Cd3Zn2Se3S2 [Cm]; Stillinger-Weber (force field); mean atomic volume 24.5 Å³/atom